formula & symmetry & functional & remark & bulk over shear modulus & longitudinal sound speed [km/s] & transverse sound speed [km/s] & mean sound speed [km/s] & Debye temperature [K] & minimum lattice thermal conductivity [W/(m K)] \\
\hline
Ca$_2$Co$_2$Ir$_3$B$_4$ & Fmmm & DFT (r2SCAN) & metallic, and in good metals electrons carry most of the heat & 1.72 & 5.87 & 3.36 & 3.73 & 475 & 1.3 \\
VRu$_6$Ga$_5$ & Immm & DFT (r2SCAN) & metallic, and in good metals electrons carry most of the heat & 2.22 & 6.04 & 3.20 & 3.58 & 449 & 1.2 \\